rhombohedral YScO₃ (yttrium scandium oxide) [R-3, #148], (10-11) surface, film thickness 9.1 Å
functional: DFT-r2SCAN
electron affinity χ: 1.2 eV